Computed values

| Crystal | System | Functional | Remark | Ideal coercive field from the steepest point of the switching energy profile, forward [MV/cm] | Intrinsic Ec from the steepest slope of the path (backward) [MV/cm] |
|---|---|---|---|---|---|
| wurtzite-type AlN with charge-balanced vacancy concentrations of 4.17% on the cation sublattice and 4.17% on the N sublattice | σ = 0, Al46N46 cell, uniform +P → layered hexagonal → −P switching | r²SCAN | the same calculation in r2SCAN+rVV10 missed its lab check; real films switch at far lower fields | 27.8 | 27.4 |